Computed values

A defect pair of Sn incorporated on the Si sublattice and Cu at an interstitial site in α-quartz silicon(IV) oxide [P3<sub>2</sub>21] (charge 0, spin 1/2, about C1 symmetry, nucleus: Sn with 4 O at 1.96 to 2.11 Å, part of the defect and with the most spin) was studied in r2SCAN on HSE06 geometries (remark: this charge is never the stable one), where its site spin magnetisation (Voronoi-cell integration) equals 0.443 electrons.

A defect pair of Ti incorporated on the Hf sublattice and a native O interstitial in ferroelectric orthorhombic hafnium(IV) oxide (charge +1, spin 1/2, about C1 symmetry, nucleus: Ti with 8 O at 1.91 to 2.70 Å, part of the defect, 2.16 Å from the atom with the most spin) was studied in PBEsol on HSE06 geometries (remark: this charge is never the stable one; the electron may be partly the host's own), where its site spin magnetisation (Voronoi-cell integration) equals -0.008 electrons.